{"formula": "Mn-Co-Sn compound Mn₃Co₄Sn", "sg": "I4/mmm, #139", "case": "(001)-oriented surface", "xc": "r2SCAN", "WF [eV]": 4.2}
{"formula": "Hf₅Sn₃C (hafnium tin carbide)", "sg": "P6₃/mcm, #193", "case": "(101̄0)-oriented surface", "xc": "r2SCAN", "WF [eV]": 4.3}